DFT results

GGA-PBEsol run on post-perovskite CaSnO3 finished: ΔE_f = -2.32 eV per atom
DFT-LDA run on K2H6PbO6 (R-3) (remark: doubtful: it includes the strain energy of another functional's geometry) finished: ΔE_f = -1.48 eV per atom
DFT-LDA run on MgCu2SiSeTe3 (Cm) finished: ΔE_f = -0.30 eV per atom
PET-MAD-S 1.6 (machine-learned potential) run on titanium vanadium aluminum nitride (TiVAlN) (P-6m2) finished: ΔE_f = -1.08 eV per atom
r2SCAN meta-GGA run on La6Cu2SiGeSe14 (P3) finished: ΔE_f = -1.67 eV per atom
GGA-PBEsol run on barium strontium gallium oxide (Ba2SrGa2O6) (C2/m) finished: ΔE_f = -2.34 eV per atom
PET-OMat-S (machine-learned potential) run on rubidium gold hafnium sulfide (Rb2Au2HfS4) (C222) finished: ΔE_f = -0.98 eV per atom
HSE06+D3(BJ) run on ZrSe5 (Cmcm) finished: ΔE_f = -0.78 eV per atom
GGA-PBEsol run on barium strontium platinum iodide (BaSrPtI) (P21/m) finished: ΔE_f = -1.19 eV per atom
MS1 run on intermetallic HfTiZnGa (I-4m2) finished: ΔE_f = -0.39 eV per atom
DFT-LDA run on lead hafnium tin oxide (Pb2HfSnO6) (R3) (remark: doubtful: it includes the strain energy of another functional's geometry) finished: ΔE_f = -2.22 eV per atom
GGA-PBEsol run on LiInSeTe (R3m) finished: ΔE_f = -0.67 eV per atom
HSE06 hybrid DFT run on SrAg4Sb2 (R-3m) finished: ΔE_f = -0.39 eV per atom
GGA-PBEsol run on Ca2GaNbO6 (I4/m) finished: ΔE_f = -2.76 eV per atom
mBEEF run on intermetallic PtAg5 (P4/mmm) finished: ΔE_f = 0.02 eV per atom
MACE-MPA-0 (machine-learned potential) run on NaLiH4O2BrI (Pm) finished: ΔE_f = -1.34 eV per atom